Calculated properties

[LAK on r²SCAN geometries] InGaZnO4 in a low-density amorphous state at 5.53 g/cm³, O atom (bonded to 2 Ga and 1 Zn; 3.71 Å from the defect) at interstitial H (charge +1; as a hydroxyl; nearest metals In at 2.5 Å, Zn at 2.6 Å, In at 2.6 Å, Zn at 2.7 Å and Ga at 2.9 Å) (remark: such values missed their lab check; a learned potential made the glass; includes a lasting rearrangement of the glass): quadrupole coupling C_Q of ¹⁷O = 4.63 MHz
[r2SCAN] non-crystalline In–Ga–Zn oxide with [In]:[Ga]:[Zn] = 1:3:2, O atom (bonded to 2 Ga and 1 Zn at 1.86 to 1.98 Å), defect-free, quenched sample 2 (remark: such values missed their lab check; a learned potential made the glass): quadrupole coupling C_Q of ¹⁷O = 5.79 MHz, field-gradient asymmetry η = 0.85
[r²SCAN with semicore states] non-crystalline In–Ga–Zn oxide with [In]:[Ga]:[Zn] = 2:1:1, O atom (bonded to 2 In and 2 Ga at 1.91 to 2.40 Å), defect-free, quenched sample 4 (remark: such values missed their lab check; a learned potential made the glass): quadrupole coupling C_Q of ¹⁷O = 1.18 MHz
[r2SCAN] amorphous ternary oxide containing indium and zinc in a mole ratio of 1 to 2, O atom (bonded to 2 In and 1 Zn; 3.33 Å from the defect) at an O vacancy (charge 0; the missing O was bonded to 2 In and 3 Zn; nearest metals Zn at 2.0 Å, In at 2.0 Å, Zn at 2.1 Å, In at 2.2 Å and Zn at 2.5 Å) (remark: such values missed their lab check; a learned potential made the glass; it may ionize in a larger cell): quadrupole coupling C_Q of ¹⁷O = 2.91 MHz, field-gradient asymmetry η = 0.48
[HSE06 on r²SCAN geometries] amorphous ternary oxide containing indium and gallium in a mole ratio of 1 to 2, O atom (bonded to 1 In and 2 Ga; to 1 In and 3 Ga without the defect; 3.40 Å from the defect) at interstitial H (charge -1; as a hydroxyl; nearest metals Ga at 2.3 Å, Ga at 2.6 Å, Ga at 2.7 Å, In at 2.8 Å and Ga at 3.1 Å) (remark: such values missed their lab check; a learned potential made the glass; metals trap two of the electrons, and in HSE06 such forms are almost never as stable as charge +1; includes a lasting rearrangement of the glass): quadrupole coupling C_Q of ¹⁷O = 5.04 MHz
[r²SCAN with semicore states] amorphous ternary oxide containing indium and gallium in a mole ratio of 2 to 1, O atom (bonded to 4 In at 2.20 to 2.27 Å), defect-free, quenched sample 1 (remark: such values missed their lab check; a learned potential made the glass): quadrupole coupling C_Q of ¹⁷O = 2.57 MHz
[HSE06 on r²SCAN geometries] non-crystalline In–Ga–Zn oxide with [In]:[Ga]:[Zn] = 2:1:2, O atom (bonded to 3 In; to 3 In and 1 Zn without the defect; 2.55 Å from the defect) at an O vacancy holding one H (charge -1; as H on metal; the missing O was bonded to 2 In and 2 Zn; nearest metals In at 2.2 Å, In at 2.2 Å, Zn at 2.5 Å, Zn at 2.9 Å and Zn at 3.0 Å) (remark: such values missed their lab check; a learned potential made the glass; it may ionize in a larger cell; metals trap two of the electrons, and in HSE06 such forms are almost never as stable as charge +1; includes a lasting rearrangement of the glass): quadrupole coupling C_Q of ¹⁷O = 4.20 MHz
[r2SCAN] amorphous ternary oxide containing indium and zinc in a mole ratio of 1 to 3, O atom (bonded to 2 In and 2 Zn; 3.13 Å from the defect) at an O vacancy (charge 0; the missing O was bonded to 1 In and 3 Zn; nearest metals Zn at 1.7 Å, Zn at 1.9 Å, In at 2.2 Å, Zn at 2.4 Å and Zn at 3.1 Å) (remark: such values missed their lab check; a learned potential made the glass; it may ionize in a larger cell; the sign means little, as η is near 1): quadrupole coupling C_Q of ¹⁷O = 3.28 MHz, field-gradient asymmetry η = 0.95
[r²SCAN with semicore states] amorphous In-Ga oxide (In:Ga = 1:1), O atom (bonded to 2 In and 1 Ga at 1.83 to 2.13 Å), defect-free, quenched sample 3 (remark: such values missed their lab check; a learned potential made the glass): quadrupole coupling C_Q of ¹⁷O = 5.40 MHz
[r2SCAN] amorphous In-Ga-Zn oxide (In:Ga:Zn = 10:1:1), O atom (bonded to 3 In and 1 Zn; 3.64 Å from the defect) at an O vacancy (charge 0; the missing O was bonded to 2 In and 1 Zn; nearest metals In at 1.7 Å, In at 1.9 Å, Zn at 2.1 Å, In at 3.4 Å and In at 3.5 Å) (remark: such values missed their lab check; a learned potential made the glass; it may ionize in a larger cell): quadrupole coupling C_Q of ¹⁷O = 1.93 MHz, field-gradient asymmetry η = 0.37
[r2SCAN] non-crystalline In–Ga–Zn oxide with [In]:[Ga]:[Zn] = 1:2:1, O atom (bonded to 3 Ga at 1.88 to 1.98 Å), defect-free, quenched sample 1 (remark: such values missed their lab check; a learned potential made the glass): quadrupole coupling C_Q of ¹⁷O = 5.00 MHz, field-gradient asymmetry η = 0.79
[HSE06 on r²SCAN geometries] non-crystalline In–Ga–Zn oxide with [In]:[Ga]:[Zn] = 1:1:2, O atom (bonded to 1 Ga and 3 Zn at 1.84 to 2.15 Å), defect-free, quenched sample 3 (remark: such values missed their lab check; a learned potential made the glass): quadrupole coupling C_Q of ¹⁷O = -4.46 MHz
[HSE06 on r²SCAN geometries] non-crystalline In–Ga–Zn oxide with [In]:[Ga]:[Zn] = 1:3:6, O atom (bonded to 1 In and 3 Zn; 2.73 Å from the defect) at an O vacancy holding one H (charge -1; as H on metal; the missing O was bonded to 1 Ga and 3 Zn; nearest metals Zn at 1.4 Å, Zn at 1.4 Å, Zn at 1.6 Å, Zn at 3.4 Å and Zn at 3.4 Å) (remark: such values missed their lab check; a learned potential made the glass; metals trap two of the electrons, and in HSE06 such forms are almost never as stable as charge +1): quadrupole coupling C_Q of ¹⁷O = 2.41 MHz
[LAK on r²SCAN geometries] amorphous In-Ga-Zn oxide (In:Ga:Zn = 2:2:1), O atom (bonded to 3 In and 1 Zn at 2.00 to 2.19 Å), defect-free, quenched sample 3 (remark: such values missed their lab check; a learned potential made the glass): quadrupole coupling C_Q of ¹⁷O = 1.24 MHz
[HSE06 on r²SCAN geometries] amorphous ternary oxide containing indium and gallium in a mole ratio of 1 to 5, O atom (bonded to 3 Ga; to 1 In and 2 Ga without the defect; 2.70 Å from the defect) at interstitial H (charge -1; as a hydroxyl; nearest metals Ga at 2.4 Å, Ga at 2.7 Å, In at 2.7 Å, Ga at 2.9 Å and Ga at 3.6 Å) (remark: such values missed their lab check; a learned potential made the glass; metals trap two of the electrons, and in HSE06 such forms are almost never as stable as charge +1; includes a lasting rearrangement of the glass): quadrupole coupling C_Q of ¹⁷O = 5.22 MHz
[HSE06 on r²SCAN geometries] amorphous In-Ga-Zn oxide (In:Ga:Zn = 3:1:2), O atom (bonded to 3 In; to 4 In without the defect; 2.96 Å from the defect) at interstitial H (charge -1; as a hydroxyl; nearest metals Zn at 2.4 Å, Zn at 2.4 Å, In at 2.6 Å, In at 2.7 Å and In at 2.9 Å) (remark: such values missed their lab check; a learned potential made the glass; the structure isn't a minimum in HSE06; it may ionize in a larger cell; metals trap two of the electrons, and in HSE06 such forms are almost never as stable as charge +1; includes a lasting rearrangement of the glass): quadrupole coupling C_Q of ¹⁷O = 5.42 MHz
[HSE06 on r²SCAN geometries] non-crystalline In–Ga–Zn oxide with [In]:[Ga]:[Zn] = 5:1:6, O atom (bonded to 1 Ga and 2 Zn; 2.70 Å from the defect) at an O vacancy holding one H (charge +1; as H on metal; the missing O was bonded to 1 In, 1 Ga and 2 Zn; nearest metals Zn at 1.9 Å, In at 2.0 Å, Ga at 2.9 Å, Zn at 3.5 Å and Zn at 3.6 Å) (remark: such values missed their lab check; a learned potential made the glass; includes a lasting rearrangement of the glass): quadrupole coupling C_Q of ¹⁷O = -3.82 MHz
[r2SCAN] non-crystalline In–Ga–Zn oxide with [In]:[Ga]:[Zn] = 2:3:1, O atom (bonded to 3 In and 1 Zn; 2.50 Å from the defect) at an O vacancy holding one H (charge +1; as H on metal; the missing O was bonded to 2 In, 1 Ga and 1 Zn; nearest metals Ga at 1.8 Å, In at 2.1 Å, Zn at 2.5 Å, In at 2.5 Å and In at 3.6 Å) (remark: such values missed their lab check; a learned potential made the glass): quadrupole coupling C_Q of ¹⁷O = 2.96 MHz, field-gradient asymmetry η = 0.66
[LAK on r²SCAN geometries] non-crystalline In–Ga–Zn oxide with [In]:[Ga]:[Zn] = 4:1:1, O atom (bonded to 3 In and 1 Ga at 1.84 to 2.46 Å), defect-free, quenched sample 2 (remark: such values missed their lab check; a learned potential made the glass): quadrupole coupling C_Q of ¹⁷O = 1.51 MHz
[LAK on r²SCAN geometries] non-crystalline In–Ga–Zn oxide with [In]:[Ga]:[Zn] = 1:4:1, O atom (bonded to 1 In, 1 Ga and 1 Zn; 3.60 Å from the defect) at an O vacancy holding two H (charge +2; as one H on metal and a hydroxyl; the missing O was bonded to 1 In and 2 Ga; nearest metals Ga at 1.6 Å, Ga at 2.0 Å, In at 2.6 Å, Ga at 3.2 Å and Ga at 3.3 Å) (remark: such values missed their lab check; a learned potential made the glass): quadrupole coupling C_Q of ¹⁷O = 4.83 MHz
[HSE06 on r²SCAN geometries] amorphous ternary oxide containing gallium and zinc in a mole ratio of 1 to 1, O atom (bonded to 1 Ga and 3 Zn at 1.81 to 2.08 Å), defect-free, quenched sample 2 (remark: such values missed their lab check; a learned potential made the glass): quadrupole coupling C_Q of ¹⁷O = 3.20 MHz
[LAK on r²SCAN geometries] amorphous In-Ga-Zn oxide (In:Ga:Zn = 3:1:1), O atom (bonded to 2 In and 1 Ga; to 3 In and 1 Ga without the defect; 3.28 Å from the defect) at interstitial H (charge -1; as a hydroxyl; nearest metals In at 2.7 Å, In at 2.7 Å, In at 2.9 Å, In at 3.0 Å and Ga at 3.0 Å) (remark: such values missed their lab check; a learned potential made the glass; metals trap two of the electrons, and in HSE06 such forms are almost never as stable as charge +1): quadrupole coupling C_Q of ¹⁷O = 5.48 MHz
[r2SCAN] am-In2O3, O atom (bonded to 4 In; to 3 In without the defect; 3.78 Å from the defect) at an O vacancy (charge +2; the missing O was bonded to 4 In; nearest metals In at 2.2 Å, In at 2.3 Å, In at 2.3 Å, In at 2.7 Å and In at 3.6 Å) (remark: such values missed their lab check; a learned potential made the glass; includes a lasting rearrangement of the glass): quadrupole coupling C_Q of ¹⁷O = 2.22 MHz, field-gradient asymmetry η = 0.80
[r²SCAN with semicore states] amorphous In-Ga-Zn oxide (In:Ga:Zn = 1:1:4), O atom (bonded to 1 In, 1 Ga and 1 Zn at 1.81 to 2.14 Å), defect-free, quenched sample 3 (remark: such values missed their lab check; a learned potential made the glass): quadrupole coupling C_Q of ¹⁷O = 5.14 MHz